Computed values

Compound & Case & Method & Remark & Area-normalized excess energy ΔE/2A (average of both faces, relative to the crystal and free NH$_3$ and H$_2$O at 0 K) [J/m2] & Energy above the monoclinic bulk (space group P21/c), with NH$_3$ and H$_2$O referenced to the free molecules at 0 K [meV per cation] & Formation energy per NH replacing one O of the pristine slab, using NH$_3$ and producing H$_2$O (negative if favorable) [eV] \\
\hline
vacuum-separated Hf$_{0.5}$Zr$_{0.5}$O$_2$ (111) slab containing 5 cation planes and constructed from the non-centrosymmetric orthorhombic structure (space group Pca2_1) & polar axis: c, ordering: alternate Hf/Zr planes, surface substitution: O → NH, count on each face: 2 per 45 Å² cell & LDA on r²SCAN+rVV10 geometries & not checked against measurements; includes the effect of the field from its faces' net charge & 2.215 & 670.8 & 0.885 \\